tetragonal BaTiO3 (P4mm), gold interstitial | r2SCAN with HSE06 band edges (remark: the perfect host is probably unstable at 0 K; a lower state may be missing) | ZPL for capture of a valence-band hole (initial charge state +1) 2.29 eV
GaN, complex of iron incorporated on the gallium sublattice and lithium incorporated on the gallium sublattice, charge -1, spin 3, about Cs symmetry, nucleus: Fe with 4 N at 1.88 to 2.00 Å, part of the defect and with the most spin | HSE06 (remark: a state with opposed spins is lower; not HSE06's ground state) | N↑ − N↓ in the atom's Voronoi cell 4.109 electrons | site-projected net spin of s character (PAW sphere) 0.019 electrons | site-projected net spin of p character (PAW sphere) 0.089 electrons | Nd↑ − Nd↓ in the atom's PAW sphere 3.912 electrons
OH-terminated m-HfO2(-111) (terminal OH: 2.3 nm⁻², bridging OH: 2.3 nm⁻²), surface O atom (bonded to 2 H and Hf; donating an H bond to O; 0.1 Å above the adsorbate-free surface's top heavy atom) beside reacted 2,2,6,6-tetramethyl-3,5-heptanedione (enol) (split into C11H19O2 (on Hf) and H (on O)), 0.57 nm⁻² coverage | r2SCAN ΔSCF on r2SCAN+rVV10 geometries (remark: its lab check passed, but had no case like this; other products may be lower) | O 1s binding energy (referenced to the vacuum level of the adsorbate-free surface, calibrated to one measured line) 539.29 eV | O 1s BE shift from the substrate signal 4.09 eV | O 1s XPS shift due to initial-state effects, measured from the substrate's own peak 2.31 eV | O 1s core-level shift from the substrate line (final-state part only) 1.78 eV
amorphous In-Ga-Zn oxide (In:Ga:Zn = 2:1:3), Zn atom (with a share of the trapped electrons; neighbours O at 1.92, 2.02 and 2.05 Å; nearest metal In at 2.55 Å; 6.4 Å from the defect) at an O vacancy holding one H (charge -1; as H on metal; the missing O was bonded to 3 In and 1 Zn; nearest metals In at 2.0 Å, Zn at 2.4 Å, In at 2.4 Å, In at 2.5 Å and Zn at 2.9 Å) | LAK ΔSCF on r2SCAN geometries (remark: not checked against measurements; a learned potential made the glass; metals trap two of the electrons, and in HSE06 such forms are almost never as stable as charge +1; includes a lasting rearrangement of the glass; without the cell's charged background, about 0.2 eV higher per unit of positive charge) | Zn 2p chemical shift in binding energy, referenced to the average of all Zn sites in the defect-free film 0.24 eV
In-Ga-O in the amorphous phase (In:Ga at. ratio 1:5), Ga atom (bonded to 4 O; 3.30 Å from the defect) at interstitial H (charge -1; as H on metal; nearest metals Ga at 1.6 Å, Ga at 2.3 Å, Ga at 2.4 Å, Ga at 2.9 Å and In at 3.2 Å) | r2SCAN (remark: not checked against measurements; a learned potential made the glass; usually not the lowest form at this charge; without the cell's charged background, about 0.2 eV higher per unit of positive charge; with the core hole its sign may differ) | Ga 1s binding energy shift in the initial-state approximation, relative to the Ga mean in the pristine film -0.09 eV | defect-induced initial-state shift in the Ga 1s binding energy of the same atom 0.01 eV
gas-phase dissociation Sb(SiMe3)Cl2 → SbCl2 + SiMe3 | r2SCAN-D4//ωB97X-D3(BJ) (remark: not checked against measurements) | bond strength (BDE, 0 K) 2.37 eV
rock-salt PbSe (Fm-3m), interstitial C | DD-RSH-CAM (remark: a lower state may be missing; spin-orbit coupling matters here, and is left out; a charge may not be stable; a less sure level; this method missed its lab check) | E(+2/+1) - E_VBM 0.03 eV | E_CBM - E(+2/+1) 0.50 eV | E(+1/0) - E_VBM 0.09 eV | E_CBM - E(+1/0) 0.45 eV
α-cristobalite SiO2(101) with 4.9 single silanols per nm², band of the bend of OH bonded to Si (mixed with the Si-O stretch of OH bonded to Si; motion of the slab's own bonds; one mode per cell) at the reacting site before the step O-H* + Hf(OEt)4 → O-Hf(OEt)3* + EtOH, 1.6 nm² cell | rev-vdW-DF2 (remark: such values missed their lab check in r2SCAN+rVV10) | harmonic wavenumber 976 cm-1
Pt(MeCp)Me3 adsorbed on Si(111), with one Cl on each top Si atom, adsorbed without dissociation, 0.87/nm² | RPBE-D3//r2SCAN+rVV10 (remark: not checked against measurements) | adsorption energy, negative when adsorption is favourable -0.48 eV
cubic CoSi (P213), V_Si–B complex, B coordinated by 7 Co and 6 Si, vacancy formation energy included, B from B2H6 releasing H2, removed Si referenced to elemental Si | r2SCAN (remark: not checked against measurements) | dissolution energy neglecting zero-point vibrations 1.78 eV | solution energy E_sol including zero-point energy 1.39 eV
clean Ir(111), band of the antisymmetric Si-F stretch of F bonded to Si (the lower in wavenumber of 2 such; one mode per cell) at the reacting site before the step F* + SiF3* → SiF4 (earlier: SiF4 dissociates at its bond to F), lateral cell size 1.0 nm² | PBEsol (remark: not checked against measurements) | infrared intensity per cell for polarization perpendicular to the surface 9.7 km/mol
Sn(NMe2)4 adsorbed on bare rutile TiO2(110), coverage 0.87 per nm², reacted: split into SnC6H18N3 (on O and Ti) and C2H6N (on Ti), 1 Sn-N bond opened | RPBE-D3//r2SCAN+rVV10 (remark: not checked against measurements; depends on the slab's thickness; other products may be lower) | adsorption energy of the reacted state relative to the gas-phase molecule (negative if exothermic) -2.95 eV